| Crystal | Case | Functional | Remark | Result |
|---|---|---|---|---|
| SiF3 on the (110) surface of molybdenum precovered with 14.3 silicon atoms per nm² | 1.12 nm² cell | optB88-vdW//rev-vdW-DF2 | the same calculation in rev-vdW-DF2 missed its lab check on clean surfaces | formation energy (against HF(g), SiH4(g) and H2(g)) -4.50 eV; change in adsorption energy from the clean surface (positive if weaker) 0.71 eV |
| adsorbed SiHCl on Rh(211) | - | rev-vdW-DF2 | some starts fell apart, so it may be short-lived | shortest bond from adsorbate Si to surface Rh 2.29 Å; shortest bond from adsorbate H to surface Rh 1.71 Å; Si-H bond length within the adsorbate 1.76 Å; Si-Cl bond length within the adsorbate 2.07 Å |
| substitutional Hf on the Mo site next to Se vacancy in freestanding 2H-MoSe2 monolayer | - | r2SCAN+rVV10 | not checked against measurements | binding energy (positive if they attract) (between neutral defects) 0.23 eV |
| clean Ge(111)-2×2 with adatoms | reaction GeH4(g) → GeH3* + H* (dissociative adsorption; GeH3 goes to the Ge rest atom and H to the Ge adatom) at an adatom and the nearest rest atom (bare Ge and bare Ge), 1.66 nm² cell | r2SCAN+rVV10 | - | zero-point correction to the activation barrier (from the adsorbed state) -0.05 eV; zero-point correction to the transition-state energy (relative to the separated reactants) -0.04 eV; zero-point correction to the adsorption energy before reaction 0.02 eV; zero-point correction to the reaction energy (from the separated reactants to the product) 0.02 eV |